Computed values

crystal & symmetry & system & method & remark & result \\
\hline
HfCo5 & F-43m & - & LAK & - & density of electronic states g(E) within roughly 0.2 eV on either side of the Fermi level 0.966 states/eV per atom; spin polarization near the Fermi level -53.30 %; maximum site-projected spin moment 1.980 μB \\
B$_{2}$PdPt$_{5}$ & No. 71 & - & HISS & - & density of electronic states g(E) within roughly 0.2 eV on either side of the Fermi level 0.336 states/eV per atom \\
Ag$_{3}$Pd$_{2}$Sn & No. 5 & under 10 GPa & DFT (PBEsol) & - & density of electronic states g(E) within roughly 0.2 eV on either side of the Fermi level 0.327 states/eV per atom \\
CrFeV$_{2}$ & No. 225 & lattice fixed to that of V$_{2}$MoFe & DFT (r2SCAN) & doubtful & density of electronic states g(E) within roughly 0.2 eV on either side of the Fermi level 0.550 states/eV per atom; Fermi-surface average of v$_{F}$ 3.750 10⁵ m/s; spin polarization near the Fermi level 6.66 %; G$_{Hill}$ 92.66 GPa; aggregate Young's modulus Y (VRH) 216.6 GPa; elastic constant C$_{11}$ 249.6 GPa \\
Fe$_{5}$MnPt$_{2}$ & No. 47 & - & DFT (PBEsol) & - & density of electronic states g(E) within roughly 0.2 eV on either side of the Fermi level 0.969 states/eV per atom; spin polarization near the Fermi level -30.40 %; maximum site-projected spin moment 3.120 μB \\
Ga$_{3}$La$_{3}$Pd$_{2}$Rh & No. 189 & - & OFR2 & - & density of electronic states g(E) within roughly 0.2 eV on either side of the Fermi level 0.580 states/eV per atom \\
Fe$_{5}$Pt$_{3}$ & No. 119 & - & optPBE-vdW & - & density of electronic states g(E) within roughly 0.2 eV on either side of the Fermi level 0.950 states/eV per atom; spin polarization near the Fermi level -51.32 %; maximum site-projected spin moment 2.927 μB \\
Ta$_{2}$V$_{3}$W & No. 166 & (11-20) biaxial strain, ε = -2% & DFT (PBEsol) & doubtful: the average over energy may be far from the value at the Fermi level itself, and can even change the other way & density of electronic states g(E) within roughly 0.2 eV on either side of the Fermi level 0.552 states/eV per atom \\
OsTa$_{5}$ & No. 123 & - & DFT-LDA & - & density of electronic states g(E) within roughly 0.2 eV on either side of the Fermi level 0.705 states/eV per atom \\
Ir$_{2}$Mo$_{5}$Nb & No. 115 & - & DFT (r2SCAN) & - & density of electronic states g(E) within roughly 0.2 eV on either side of the Fermi level 1.059 states/eV per atom \\
Au$_{4}$Ga$_{3}$Zr$_{2}$ & No. 12 & - & DFT (r2SCAN) & - & density of electronic states g(E) within roughly 0.2 eV on either side of the Fermi level 0.397 states/eV per atom \\
Ge$_{2}$NZr$_{6}$ & No. 162 & (11-20) biaxial strain, ε = -2% & DFT (PBEsol) & - & density of electronic states g(E) within roughly 0.2 eV on either side of the Fermi level 0.763 states/eV per atom; elastic strain energy 6.235 meV atom⁻¹; average in-plane stress (tensile positive) -2.399 GPa \\
B$_{4}$W & No. 71 & shear strain of +3.38% between the [100] and [010] directions & DFT (r2SCAN) & - & density of electronic states g(E) within roughly 0.2 eV on either side of the Fermi level 0.079 states/eV per atom; elastic strain energy 9.508 meV atom⁻¹; shear component of the stress tensor 10.53 GPa \\
ZrPd8 & I4/mmm & at 8 GPa & DFT (PBEsol) & - & density of electronic states g(E) within roughly 0.2 eV on either side of the Fermi level 0.905 states/eV per atom \\
Ge$_{2}$MoSi$_{4}$Ta$_{2}$ & No. 5 & - & mBEEF & - & density of electronic states g(E) within roughly 0.2 eV on either side of the Fermi level 0.307 states/eV per atom \\
O$_{2}$Ta & No. 164 & - & r2SCAN+rVV10 & - & density of electronic states g(E) within roughly 0.2 eV on either side of the Fermi level 0.700 states/eV per atom; Fermi-surface average of v$_{F}$ 3.123 10⁵ m/s \\
CaPt$_{4}$Sb$_{4}$Sr & No. 99 & +4.5% biaxial (001) strain at constant perpendicular cell length & rSCAN & doubtful & density of electronic states g(E) within roughly 0.2 eV on either side of the Fermi level 0.504 states/eV per atom \\
CdGa$_{2}$MgPd$_{4}$ & No. 123 & - & DFT (PBEsol) & - & density of electronic states g(E) within roughly 0.2 eV on either side of the Fermi level 0.395 states/eV per atom \\
NbNi2 & Immm & - & DFT (r2SCAN) & - & density of electronic states g(E) within roughly 0.2 eV on either side of the Fermi level 0.701 states/eV per atom; Fermi-surface average of v$_{F}$ 3.961 10⁵ m/s \\
MgMo$_{2}$P$_{4}$Zn & No. 164 & - & DFT-LDA & - & density of electronic states g(E) within roughly 0.2 eV on either side of the Fermi level 0.249 states/eV per atom \\
Nb4VRh5 & P4/mmm & - & DFT (PBEsol) & - & density of electronic states g(E) within roughly 0.2 eV on either side of the Fermi level 0.885 states/eV per atom \\
NiPt$_{5}$ & No. 65 & - & DFT (r2SCAN) & - & density of electronic states g(E) within roughly 0.2 eV on either side of the Fermi level 1.308 states/eV per atom; spin polarization near the Fermi level -32.08 %; maximum site-projected spin moment 1.072 μB \\
rock-salt HgSe & No. 225 & under 6 GPa & mBEEF & - & density of electronic states g(E) within roughly 0.2 eV on either side of the Fermi level 0.471 states/eV per atom; Fermi-surface average of v$_{F}$ 7.124 10⁵ m/s \\
SnHfMoS6 & P3m1 & - & optB86b-vdW & - & density of electronic states g(E) within roughly 0.2 eV on either side of the Fermi level 0.212 states/eV per atom \\